ωB97M-V//ωB97X-D3(BJ) run on gaseous Mo(NHSiH2NHSiH2N(CH3)2)(N(CH3)2)3 finished: energy of the triplet relative to the singlet = 27.3 kJ/mol